{"formula": "(001) Th3Ni2B2C3 surface", "sg": "No. 139", "xc": "RPBE", "remark": "on the first side of (001), nearest to C and Th", "barrier to splitting adsorbed CO in RPBE [eV]": 0.45, "energy of CO's fragments side by side in RPBE [eV]": -1.51}